Compound & System & Method & Remark & Result \\
\hline
gaseous NiCl2(C2H4) & name: dichloro(ethylene)nickel & B2GP-PLYP-D3(BJ)//ωB97X-D3(BJ) & not checked against measurements; spin-contaminated; this method's vertical and adiabatic electronic energies are in an impossible order, so at least one is poor & EA_ad 2.75 eV \\
gaseous ZrH3 & name: zirconium trihydride & CCSD(T)//ωB97X-D3(BJ) & a ground state's spin is unsure & EA_ad 0.71 eV \\
gaseous BMe2(CH2Ph) & name: (benzyl)dimethylborane & r2SCAN-D4//ωB97X-D3(BJ) & not checked against measurements; the ion is at best metastable & adiabatic electron affinity (anion optimises to a rearranged structure) -0.27 eV; vertical electron detachment energy of the rearranged anion 0.61 eV \\
gaseous AuCl & name: gold monochloride & ωB97M-V//ωB97X-D3(BJ) & - & EA_ad 2.02 eV \\
gaseous SnCl2(hfac) & name: dichloro(hexafluoroacetylacetonato)tin & ωB97M-V//ωB97X-D3(BJ) & not checked against measurements & EA_ad 4.28 eV \\
gaseous WCl4(NEt2) & name: tetrachloro(diethylamido)tungsten & ωB97M-V//ωB97X-D3(BJ) & not checked against measurements & EA_ad 3.00 eV \\
gaseous TiCl4(PH3) & name: tetrachloro(phosphine)titanium & r2SCAN-D4//ωB97X-D3(BJ) & not checked against measurements & electron affinity (adiabatic, anion in loosely held pieces) 2.42 eV; anion vertical detachment energy (anion consists of loosely bound fragments) 2.87 eV \\